DFT results

Q: What does vdW-DF2 give for PuPt2Si2 in P4/nmm (+1% biaxial strain in the (001) plane) (remark: not the ground state)?
A: The calculated band gap is 0.00 eV.